Simulation summary

crystal, symmetry, case, theory, remark, result, measured
InAgGa2S4, I4/m, -, PET-OMat-S (machine-learned potential), -, volume 23 Å³ per atom, -
LiAs, P21/c, "(001) surface, 9.4 Å film", GGA-PBEsol, -, electron affinity 3.1 eV, -
CaY2Au3, P4/mmm, -, GGA-PBEsol, -, density of states within about 0.4 eV of the Fermi level 0.605 states/eV per atom, -
BaCuCoF6, C2, "(100) surface, 11.2 Å film", HISS, -, electron affinity 4.5 eV, -
Ti3Pd5, P4/mmm, "Re substituting for Ti (next to 9 Pd and 5 Ti), 1 in 12", r2SCAN meta-GGA, -, density of states within about 0.4 eV of the Fermi level 0.671 states/eV per atom; spin polarisation near the Fermi level -0.60 %; net spin moment of the cell 2.01 μB; largest spin moment on one atom 1.072 μB, -
cubic RuSe2, -, -, LAK, -, computed widest gap near the Fermi level 0.706 eV; computed gap between filled and empty levels 0.706 eV, band gap = 0.9 eV
Ag4In, I4/m, -, r2SCAN meta-GGA, -, lattice constant a 6.593 Å; lattice constant c 4.179 Å; density 9.989 g/cm³; mean distance to the nearest neighbour 2.922 Å; mean distance from In to its 12 nearest neighbours 2.955 Å, -
RbK2Mn2F7, I4/mmm, "Ga replacing Mn, sublattice concentration 1/4", WC, not the ground state, net spin moment of the cell 14 μB; largest spin moment on one atom 4.599 μB, -
SnGeSb4Te8, Pm, -, rVV10, -, shear modulus (Hill average) 19.84 GPa; Young's modulus (Hill average) 49.70 GPa; Poisson's ratio (Hill average) 0.252, -
Rb2Na2MgCd3Bi4, Fmm2, -, r2SCAN meta-GGA, -, volume 34 Å³ per atom, -
YNiCuZn(11-20), R3m, 4.1 Å thick film, rMS-RPBEl, -, density of states within about 0.2 eV of the Fermi level 0.518 states/eV per atom, -
Ba3Zn3Ga, P-1, -, GGA-PBEsol, -, density of states within about 0.4 eV of the Fermi level 0.824 states/eV per atom, -
Ta3Nb2C2N3, P3m1, "neutral N vacancy (next to 6 Ta), 40-atom cell, from the pure elements", r2SCAN+SOC, -, formation energy 3.7 eV, -
V2Ru, P-3m1, -, PET-OMat-S (machine-learned potential), -, volume 13 Å³ per atom, -
Ti2ZrNi4Si4, Immm, -, PBEsol+DMFT, -, largest lasting moment of a d shell in the paramagnet 0.105 μB; largest instantaneous moment of a d shell 1.600 μB; mass enhancement of the quasiparticles 1.179, -
CdZn4S5(010), Imm2, 9.6 Å thick film, r2SCAN+D4, -, surface energy 0.6 J/m², -